Task: estimate the PBEsol+DMFT result for MgVO$_2$ (I4$_1$/amd).
Answer: largest lasting moment of a d shell in the paramagnet 2.888 μB and largest instantaneous moment of a d shell 2.967 μB

Task: estimate the PBEsol+DMFT result for CoS$_2$Cl$_2$ (C2/m).
Answer: largest lasting moment of a d shell in the paramagnet 0.024 μB and largest instantaneous moment of a d shell 1.255 μB